Calculated properties

1. the aqueous half-reaction [Ru(C2H6O7P2)(H2O)4]⁺ + e⁻ ⇌ [Ru(C2H6O7P2)(H2O)4], ligand, in any protonation state: 1-hydroxyethane-1,1-diphosphonate: PBE0-D3(BJ)/SMD//B3LYP-D4 with no outer waters and a literature proton hydration energy (remark: the same calculation in ωB97M-V/SMD missed its lab check; the method's mean absolute error on like measurements is 0.38 V) standard-state reduction potential referenced to SHE 0.07 V
2. single-electron reduction of neutral [Cu(C4H4O4)(H2O)5] to [Cu(C4H4O4)(H2O)]⁻ with dissociation of 4 H2O (aq), ligand, in any protonation state: succinate: LC-ωPBE-D3(BJ)/SMD//B3LYP-D4 with no outer waters and a literature proton hydration energy (remark: the same calculation in ωB97M-V/SMD missed its lab check; the method's mean absolute error on like measurements is 0.44 V) standard-state reduction potential referenced to SHE 0.54 V
3. aqueous half-reaction [Ti(NH3)(H2O)6]⁴⁺ + e⁻ ⇌ [Ti(NH3)(H2O)5]³⁺ + H2O: PBE0-D3(BJ)/SMD//B3LYP-D4 with 12 explicit outer waters (remark: the method's mean absolute error on like measurements is 0.19 V) standard-state reduction potential referenced to SHE 1.21 V
4. [WOF(OH)3]⁻ + H2O + H⁺ + e⁻ ⇌ [WF(OH)4(H2O)]⁻ couple in water: r2SCAN-D4/SMD//B3LYP-D4 with 12 explicit outer waters (remark: the method's mean absolute error on like measurements is 0.30 V) standard-state reduction potential referenced to SHE -1.14 V